| Formula | System | Functional | Remark | Ground-state QTAIM charge of C [e] | net Bader charge of the core-ionized carbon atom, core-hole charge included [e] | Increase in the adsorbate's Bader electron population with the core hole (an overestimate of the charge transfer) |
|---|---|---|---|---|---|---|
| amorphous SiO2 with 4.1 F atoms/nm² | C atom (in C2H4O; bonded to H, O and C, and to O of the surface) of reacted MeCHO (inserted into a surface Si-O bond), adsorption density 0.69 nm⁻² | r²SCAN on r²SCAN+rVV10 geometries | one small patch, and a learned potential made the glass; the surface is metastable, as it has a lower form; other products may be lower | 1.02 | -0.03 | 0.63 |